Simulation summary

Task: estimate the r2SCAN-D4//ωB97X-D3(BJ) result for H-atom loss on electron ionization of gaseous Si$_{2}$HCl$_{5}$ (products: Si(SiCl$_{3}$)Cl$_{2}$⁺ + H + 2 e⁻) (parent molecule: pentachlorodisilane) (remark: not checked against measurements).
Answer: thermochemical threshold at 0 K 11.17 eV

Q: What does PBE0-D3(BJ)//ωB97X-D3(BJ) give for the gas-phase reaction e + (CuH)2 → CuH + CuH⁻ (dissociative attachment) (remark: not checked against measurements)?
A: The thermochemical threshold at 0 K is 0.79 eV.

Task: estimate the ωB97M-V//ωB97X-D3(BJ) result for the gas-phase ion-pair formation e⁻ + AlH3(thf) → AlH3⁻ + THF⁺ + e⁻ (thf: tetrahydrofuran) (remark: not checked against measurements).
Answer: thermochemical threshold at 0 K 10.02 eV

Q: What does B2GP-PLYP-D3(BJ)//ωB97X-D3(BJ) give for the gas-phase ion-pair formation e⁻ + AlH2Ph → AlHPh⁺ + H⁻ + e⁻ (remark: not checked against measurements)?
A: The thermochemical threshold at 0 K is 9.44 eV.

Task: estimate the r2SCAN-D4//ωB97X-D3(BJ) result for the gas-phase dissociative electron attachment e⁻ + WOCl4(OMe2) → WOCl4⁻ + Me2O (remark: not checked against measurements).
Answer: thermochemical threshold at 0 K -2.70 eV

Q: What does B2GP-PLYP-D3(BJ)//ωB97X-D3(BJ) give for the gas-phase dissociative ionization e⁻ + BMeCl → BCl + CH3⁺ + 2 e⁻ (remark: not checked against measurements)?
A: The thermochemical threshold at 0 K is 12.60 eV.

Q: What does PBE0-D3(BJ)//ωB97X-D3(BJ) give for the F⁻ + TiF$_{2}$(OH)⁺ ion-pair channel of gas-phase TiF$_{3}$(OH) under electron impact (remark: not checked against measurements)?
A: The thermochemical threshold at 0 K is 11.00 eV.

Task: estimate the r2SCAN-D4//ωB97X-D3(BJ) result for the gas-phase dissociative electron attachment e⁻ + SiMe(OH) → Si(OH)⁻ + CH3 (remark: not checked against measurements).
Answer: thermochemical threshold at 0 K 2.35 eV

Q: What does PBE0-D3(BJ)//ωB97X-D3(BJ) give for the Mn(CO) + Br⁻ channel of DEA to gaseous MnBr(CO) (remark: not checked against measurements; a ligand is only loosely held, with no true bond)?
A: The thermochemical threshold at 0 K is 0.65 eV.

Q: What does PBE0-D3(BJ)//ωB97X-D3(BJ) give for the gas-phase dissociative electron attachment e⁻ + HfCl(NMe2)2 → Hf(NMe2)2⁻ + Cl (remark: not checked against measurements)?
A: The thermochemical threshold at 0 K is 5.22 eV.

Q: What does r2SCAN-D4//ωB97X-D3(BJ) give for the gas-phase reaction e + Fe(CO)(NO) → NO⁺ + Fe(CO) + 2e (remark: not checked against measurements; the double hybrid and the other functionals disagree; a ground state's spin is unsure)?
A: The thermochemical threshold at 0 K is 12.38 eV.

Q: What does CCSD(T)//ωB97X-D3(BJ) give for F-atom loss on electron ionization of gaseous CFBr$_{2}$I (products: CBr$_{2}$I⁺ + F + 2 e⁻)?
A: The thermochemical threshold at 0 K is 12.01 eV.

Q: What does ωB97M-V//ωB97X-D3(BJ) give for dissociative electron ionisation of an isolated C$_{6}$F$_{12}$O molecule into (CF$_{3}$)$_{2}$CFCO⁺, neutral C$_{2}$F$_{5}$ and 2 outgoing electrons (parent molecule: perfluoro(2-methyl-3-pentanone))?
A: The thermochemical threshold at 0 K is 11.76 eV.

Task: estimate the r2SCAN-D4//ωB97X-D3(BJ) result for the gas-phase dissociative electron attachment e⁻ + SiF4(NHMe2) → SiF3(NHMe2) + F⁻ (remark: not checked against measurements).
Answer: thermochemical threshold at 0 K 3.35 eV

Task: estimate the B2GP-PLYP-D3(BJ)//ωB97X-D3(BJ) result for the gas-phase ion-pair formation e⁻ + SiMe2(nPr) → SiMe(nPr)⁺ + CH3⁻ + e⁻ (remark: not checked against measurements).
Answer: thermochemical threshold at 0 K 10.11 eV

Task: estimate the CCSD(T)//ωB97X-D3(BJ) result for the InI + Br⁻ channel of DEA to gaseous InBrI (remark: not checked against measurements).
Answer: thermochemical threshold at 0 K -1.79 eV

Q: What does ωB97M-V//ωB97X-D3(BJ) give for the gas-phase dissociative ionization e⁻ + Mo(tBu)F5 → MoF5 + tBu⁺ + 2 e⁻ (remark: not checked against measurements)?
A: The thermochemical threshold at 0 K is 7.49 eV.

Q: What does ωB97M-V//ωB97X-D3(BJ) give for the gas-phase dissociative electron attachment e⁻ + SnH3(OH) → SnH2(OH) + H⁻ (remark: not checked against measurements)?
A: The thermochemical threshold at 0 K is 2.37 eV.

Q: What does r2SCAN-D4//ωB97X-D3(BJ) give for the gas-phase dissociative electron attachment e⁻ + CuCl(NCMe) → Cu(NCMe)⁻ (as loosely held pieces) + Cl (NCMe: acetonitrile) (remark: not checked against measurements)?
A: The thermochemical threshold at 0 K is 4.13 eV.

Q: What does B2GP-PLYP-D3(BJ)//ωB97X-D3(BJ) give for dissociative electron ionisation of an isolated GaCl$_{2}$(NSi$_{2}$H$_{6}$) molecule into GaCl$_{2}$⁺, neutral NSi$_{2}$H$_{6}$ and 2 outgoing electrons (remark: not checked against measurements)?
A: The thermochemical threshold at 0 K is 12.18 eV.

Task: estimate the PBE0-D3(BJ)//ωB97X-D3(BJ) result for the gas-phase dissociative electron attachment e⁻ + Co(iPr-amd) → Co⁻ + iPr-amd (iPr-amd: N,N'-diisopropylacetamidinato) (remark: not checked against measurements).
Answer: thermochemical threshold at 0 K 2.12 eV

Task: estimate the ωB97M-V//ωB97X-D3(BJ) result for the gas-phase dissociative electron attachment e⁻ + SiF3O → SiF3 + O⁻ (remark: not checked against measurements).
Answer: thermochemical threshold at 0 K 3.54 eV

Q: What does CCSD(T)//ωB97X-D3(BJ) give for the gas-phase dissociative electron attachment e⁻ + Hmmp → CH3OCHC(CH3)2OH + H⁻ (parent molecule: 1-methoxy-2-methyl-2-propanol) (remark: not checked against measurements)?
A: The thermochemical threshold at 0 K is 3.38 eV.

Q: What does r2SCAN-D4//ωB97X-D3(BJ) give for ion-pair production in the gas phase (e + Hf(GeH$_{3}$)Cl$_{3}$ → HfCl$_{3}$⁺ + GeH$_{3}$⁻ + e) (remark: not checked against measurements)?
A: The thermochemical threshold at 0 K is 8.75 eV.